Si vacancy with added 4 H near the interface of SiO2 on the polar faces of 4H-SiC, interface 1 (SiO2 on the silicon face, (0001), of 4H-SiC), 0.7 Å into the 4H-SiC by TASK (remark: one site in one model; one charge is only metastable; the defect moves or rebonds away from this site; includes a wider rearrangement of the stack; its depth differs with its charge; a broken-symmetry spin state; the same calculation in HSE06 missed its lab check) => E(+3/+2) − EV in terms of the 4H-SiC valence band edge -2.47 eV